Q: What does DFT (r2SCAN) give for triclinic GdNaCl<sub>4</sub> [P-1] (remark: the magnetic order is undecided)?
A: The largest atomic moment is 6.94 μB, the magnetisation is 0.53 T and the lead of parallel spins over the best other order is 0.0 meV per magnetic atom.

Task: estimate the DFT (r2SCAN) result for orthorhombic Al<sub>3</sub>CuNi<sub>2</sub> [Cmmm].
Answer: density 6.00 g/cm³, energy above competing phases 12 meV/atom, cohesive energy 4.54 eV/atom and states at Fermi level 0.28 per eV per atom

Q: What does PET-OMat corrected by r2SCAN, by classical dynamics give for orthorhombic TiGdNaO<sub>4</sub> [Pbcm] (remark: an upper limit)?
A: The log10 of Na's tracer diffusion coefficient (or its upper limit) at 600 K with 2% of its sites empty, in dynamics under a potential corrected by DFT is -6.80 cm²/s and the log ionic conductivity of Na (or its upper limit) at 600 K with 2% of its sites empty is -2.27 log₁₀ of S/cm.

Q: What does r2SCAN+U, scaled to measurement give for triclinic CaH<sub>4</sub>P<sub>2</sub>O<sub>8</sub> [P-1]?
A: The energy of Mn²⁺'s emission from r2SCAN+U is 2.08 eV.

Q: What does HSE06+D3 give for trigonal Ga<sub>8</sub>Mg<sub>7</sub>GeSe<sub>12</sub>S<sub>8</sub> [P3m1]?
A: The calculated band gap is 0.9 eV.

Task: estimate the r2SCAN+rVV10 result for cubic Rh<sub>7</sub>Mg<sub>4</sub>Sb<sub>6</sub> [Im-3m].
Answer: calculated band gap 0.0 eV

Task: estimate the derived from HSE06, and from the study of a defect (r2SCAN, against HSE06's band edges, with one trapped carrier's self-interaction removed) result for substitutional K on the Ba site (KBa) in rhombohedral Ba<sub>3</sub>Te<sub>2</sub>O<sub>9</sub> [R-3c].
Answer: distance of the dopant's acceptor level from the nearer band edge 1.09 eV

Task: estimate the DFT (r2SCAN) result for monoclinic Nb<sub>4</sub>Li<sub>11</sub>O<sub>16</sub> [Cm].
Answer: formation energy -2.5 eV/atom

Task: estimate the DFT (r2SCAN) result for Na7EuBe8SiO4(AsO4)7 [C2].
Answer: volume 12 Å³/atom

Q: What does r2SCAN+rVV10 give for triclinic WV<sub>2</sub>CrBi<sub>2</sub>O<sub>14</sub> [P-1]?
A: The volume is 13 Å³/atom.

Q: What does hybrid DFT (HSE06) give for orthorhombic CuBaLiS<sub>2</sub> [Fddd]?
A: The calculated band gap is 1.9 eV.

Task: estimate the DFT (r2SCAN) result for orthorhombic PbAuPdP<sub>2</sub> [Cmcm].
Answer: volume 21 Å³/atom

Q: What does r2SCAN+rVV10 give for orthorhombic Bi<sub>2</sub>Zn<sub>4</sub>PdHf<sub>12</sub> [Cmmm]?
A: The net magnetic moment is 0.0 μB/atom.

Q: What does DFT (r2SCAN) give for the (001) face of tetragonal BiNaS<sub>2</sub> [P4<sub>1</sub>2<sub>1</sub>2]?
A: The ionization energy is 5.3 eV.

Task: estimate the r2SCAN+rVV10, against HSE06's band edges result for substitutional Mg on the Sc site (MgSc) in orthorhombic ScSCl [Pmmn].
Answer: defect's donor level, below the conduction-band bottom 2.46 eV, dopant acceptor level above the valence-band top 0.61 eV and defect's deepest level, from the nearer band edge 0.61 eV

Task: estimate the r2SCAN+rVV10 result for the (10-1) face of monoclinic IrKTe<sub>3</sub> [P2<sub>1</sub>/m].
Answer: work function 4.3 eV